## marcasite-type As2Ru (Pnnm, #58), under an applied pressure of 6 GPa
GGA-PBEsol results
longest As–X distance (X = first-shell neighbor): 2.467 angstrom
volume change: -3.255 %